Simulation summary

Q: What does DFT (r2SCAN) give for germanium at the (11-21)[1-100] symmetric tilt grain boundary in hcp ruthenium (one solute atom per 0.84 nm²) (remark: not checked against measurements; the host has moments that may be an artifact)?
A: The solute segregation energy at the fracture surface, lowest-energy site of both surfaces, relative to a substitutional site in bulk Ru (negative means attraction to the surface) is -2.55 eV.